{"formula": "amorphous InGaZnO4", "case": "O atom (bonded to 1 Ga and 2 Zn; 3.93 Å from the defect) at interstitial H (charge +1; as a hydroxyl; nearest metals Zn at 2.3 Å, Zn at 2.3 Å, Zn at 2.5 Å, In at 2.6 Å and Ga at 2.9 Å)", "xc": "HSE06 on r2SCAN geometries", "remark": "such values missed their lab check; a learned potential made the glass; the sign means little, as η is near 1", "oxygen-17 quadrupolar coupling C_Q [MHz]": 3.14}
{"formula": "the reaction HCOOH* + O* → HCOO* + OH* on Mo(110) precovered with 6.2 O per nm²", "case": "1.12 nm² cell", "xc": "harmonic transition-state theory on r2SCAN+rVV10//rev-vdW-DF2", "remark": "the same calculation in rev-vdW-DF2 missed its lab check on clean surfaces' barriers; the layer rearranges into a higher form than its reference, and a lower one may exist", "base-10 logarithm of the per-site forward rate constant in s⁻¹ at 200 °C and unit coverages": 12.4, "base-10 logarithm of the per-site forward rate constant in s⁻¹ at 300 °C and unit coverages": 12.5, "base-10 logarithm of the per-site forward rate constant in s⁻¹ at 400 °C and unit coverages": 12.6, "log10 k_b (s⁻¹ per site, unit coverages) at 300 °C": 8.2}
{"formula": "pair of neutral P and Pt atoms in vacuum", "case": "lowest potential curve found, separated-atom asymptote set to zero", "xc": "scalar-relativistic Hartree-Fock", "remark": "not checked against measurements", "interatomic potential at 0.6 Å [eV]": 917.9, "interatomic potential at 0.7 Å [eV]": 544.9, "interatomic potential at 0.8 Å [eV]": 335.1, "interatomic potential at 0.9 Å [eV]": 206.7}
{"formula": "the gas-phase dissociative ionization e⁻ + Se(CF3)Cl → SeCl + CF3⁺ + 2 e⁻", "xc": "PBE0-D3(BJ)//ωB97X-D3(BJ)", "remark": "not checked against measurements", "reaction threshold energy from thermochemistry at 0 K [eV]": 11.49}
{"formula": "amorphous SiO2 with a surface Si-CH3 density of 4.1 nm⁻²", "case": "etch step (*O)3Si(CH3) + HCl(g) → (*O)3SiCl + CH4(g) (HCl replacing CH3), Si site, reactant r(Si-O) = 1.61, 1.64, 1.66 Å and r(Si-C) = 1.84 Å, rupture of the 1.84 Å bond, A_cell = 1.45 nm²", "xc": "r2SCAN+rVV10", "remark": "may include the release of crowding strain; one patch of a glass that a learned potential made; one site of one small amorphous model", "length of the newly formed Si–Cl bond in the product [Å]": 2.03}
{"formula": "amorphous multicomponent oxide with In, Ga and Zn cations in a mole ratio of 1:3:2", "case": "random atom, free of defects", "xc": "HSE06 ΔSCF on r2SCAN geometries", "remark": "not checked against measurements; a learned potential made the glass", "O 1s binding energy minus its mean over O atoms in the defect-free film, highest of 48 sites [eV]": 0.97, "site-to-site variation (1σ) in the O 1s core-level shift across 48 sites [eV]": 0.44, "ΔE_B(O 1s) averaged over the 12 sites with a first coordination shell of 2 Ga and 1 Zn, measured from the mean O value in the film without defects [eV]": 0.20, "O 1s XPS binding-energy shift from the element's average in the defect-free film (mean over the 6 sites 3-fold coordinated by Ga) [eV]": 0.46, "ΔE_B(O 1s) averaged over the 3 sites with a first coordination shell of 2 In and 1 Ga, measured from the mean O value in the film without defects [eV]": -0.52, "ΔE_B(O 1s) averaged over the 6 sites with a first coordination shell of 1 In and 2 Ga, measured from the mean O value in the film without defects [eV]": 0.12}
{"formula": "isolated slab with 8 metal-atom layers built from bulk ferroelectric Pca21 Hf0.5Zr0.5O2 in the (010) orientation", "case": "polar axis: c, ordering: alternate Hf/Zr planes, surface substitution: O → 2 F, count on each face: 2 per 27 Å² cell", "xc": "one-shot HSE06 on r2SCAN+rVV10 orbitals and geometries", "remark": "not checked against measurements; the k-mesh can miss a band edge", "mean electron affinity χ of the two faces, referenced to the bulk conduction band minimum [eV]": 2.77}
{"formula": "gas-phase ion-pair formation e⁻ + GaCl2(dmp) → GaCl2⁻ + dmp⁺ (rearranged) + e⁻", "case": "dmp: 3-dimethylaminopropyl", "xc": "PBE0-D3(BJ)//ωB97X-D3(BJ)", "remark": "not checked against measurements", "reaction threshold energy from thermochemistry at 0 K [eV]": 6.09}